Within r²SCAN, Er4Sb3 (space group I-43d) is found to have a highest phonon energy ħω_max of 20 meV.